MgRh$_{4}$Zn$_{3}$ (R-3m) | DFT (PBEsol) (remark: without LO-TO splitting) | maximum zone-center phonon frequency (no LO-TO splitting) 326 cm⁻¹
Ti$_{5}$ZnSb$_{2}$(100) (I4/mcm), 10.4 Å thin film | SOGGA | density of states N(E) averaged over approximately E$_{F}$ ± 0.2 eV 1.188 states/eV per atom
dinickel boride (I4/mcm), substitutional iron impurity at the nickel site (Fe$_{Ni}$), substituted fraction x = 1/16 | r2SCAN-L | density of states N(E) averaged over approximately E$_{F}$ ± 0.4 eV 0.657 states/eV per atom | degree of spin polarisation around E$_{F}$ -10.44 % | total spin magnetic moment of the cell 2.946 μ_B | maximum local spin moment 2.228 μ_B
PdPtSn$_{2}$S$_{8}$ (P-1) | r2SCAN+D3(BJ) | V/N 20.7 Å³/atom
HgZn3Te4 (Cm) | BEEF-vdW | conduction-band effective mass 0.05 m₀
RhCu (I4$_{1}$/amd) | rVV10 (remark: doubtful: it includes the strain energy of another functional's geometry) | heat of formation 0.09 eV/atom
HfTi5Co4Li6 (Amm2) | OFR2 | density of states N(E) averaged over approximately E$_{F}$ ± 0.4 eV 0.759 states/eV per atom
Sr4PbS5 (I4/m), (110) surface, 20.0 Å film | hybrid DFT (HSE06) | surface energy σ 0.64 J m-2
zinc-blende BePo (F-43m), neutral Po-on-Be antisite, 32-atom cell, Po-rich | hybrid DFT (HSE06) (remark: doubtful: it includes the strain energy of another functional's geometry) | E$_{f}$ 3.69 eV
Ge$_{4}$Si$_{5}$C$_{3}$ (P3m1), substitutional antimony impurity at the germanium site (Sb$_{Ge}$) (site 1 of 4), substituted fraction x = 1/12 | hybrid DFT (HSE06) | substitution energy 0.84 eV
Sr$_{2}$CaCr$_{3}$Ni$_{3}$P$_{6}$ (F222) | DFT (r2SCAN) | V/N 16.8 Å³/atom
Y$_{4}$Ga$_{2}$N, (001)-oriented film, roughly 15 angstroms thick, using the ordered phase's crystallographic axes, outermost yttrium atoms replaced by scandium | DFT (PBEsol) | density of states N(E) averaged over approximately E$_{F}$ ± 0.2 eV 0.654 states/eV per atom